Within r2SCAN+rVV10, one NH3 molecule in amorphous SiO2 (OH/Si = 1/6, modeled as Si36O75H6) (transition-state structure in one cell's limiting constriction, whose centre lies 2.04 Å from the nearest atom of the undistorted network, shortest contact 2.18 Å from guest H to host O) (remark: the glass is a bond-switching model; one of the path's saddles is unconfirmed, so the barrier may be too low; a lower path may be missing) is found to have a harmonic wavenumber of the guest with the glass held still (highest mode) of 3550 cm-1, a harmonic wavenumber of the guest with the glass held still (2nd highest mode) of 3530 cm-1, a harmonic wavenumber of the guest with the glass held still (3rd highest mode) of 3430 cm-1, a harmonic wavenumber of the guest with the glass held still (4th highest mode) of 1660 cm-1, a harmonic wavenumber of the guest with the glass held still (5th highest mode) of 1630 cm-1 and a harmonic wavenumber of the guest with the glass held still (6th highest mode) of 1120 cm-1.
Within r2SCAN+rVV10//rev-vdW-DF2, the reaction Al(N(CH3)2)2(EtCp)* → Al(N(CH3)2)(EtCp)* + N(CH3)2* on Al-terminated NiAl(100) (remark: this method puts whole depositions too far uphill; an adsorbate's ring lies on the surface, and has nearly left its metal) is found to have a reaction energy (each species adsorbed separately) of -0.19 eV.